We ran r2SCAN on vanadium (V, which isn't a vacancy) on In's site in bixbyite In2O3 (Ia-3) (in its lowest form at each charge) (remark: the supercell may bias an open shell's anisotropy; not checked against measurements) and found that its minimum principal component of the elastic dipole tensor for q = 0 (positive = expansive) is -7.6 eV, its middle principal value of the elastic dipole tensor Pij at q = 0 (positive = expands the crystal) is -7.5 eV and its maximum eigenvalue of the elastic dipole tensor Pij for q = 0 (positive = expansive) is -7.3 eV.
We ran ωB97M-V/SMD//B3LYP-D4 on the aqueous Sc(OH)F(H2O)-OSc(OH)2(H2O) + HF + H3O⁺ reaction (Sc–O cleavage, Sc2O3 cluster model) (extra explicit H2O: 3, etchant: 1 mol/L, preassociated, pathway: metal binds incoming ligand first) (remark: this method missed its lab check; the change with temperature is unreliable; the metal has fewer neighbors than in many solids, so may react far more easily than its film; the metal may hold too few waters; ωB97M-V's barriers on metals are below measured ones; forms with a further bridge, which can be much lower, were left out) and found that its activation free energy at 80 °C (largest rise from the reactants or any earlier minimum) is 52.9 kJ/mol and its log10(k_Eyring/s⁻¹) per bond at 80 °C with 1 mol/L pre-associated etchant is 5.0.